First-principles data

crystal	space group	system	method	result
Ga7As2Sb5	Cm	Ge substituting for Sb (site 5 of 5), 1 in 15	WC	calculated HOMO-LUMO gap 0.000 eV
(110)-oriented tetragonal intermetallic La2ScAg surface	P4mm	5.0 Å film	WC	calculated band gap Eg 0.00 eV
(11-20)-oriented hexagonal intermetallic LaRhGa surface	P63/mmc	4.4 Å film	r2SCAN	vacuum work function 2.96 eV
(110)-oriented tetragonal cobalt aluminum silicide Co2AlSi surface	P4/mmm	7.6 Å film	HSE06	vacuum work function 5.11 eV